Task: estimate the ωB97X-D3(BJ) result for the product complex of the gas-phase protolysis Ta((CH3)3CN)(N(CH3)2)3 + N2H4 → Ta((CH3)3CN)(N(CH3)2)2(NH2NH) + HN(CH3)2 (S = 0).
Answer: H-N bond distance (bond that forms during the reaction) 1.02 Å and H-N MBO (bond formed on reaction) 0.95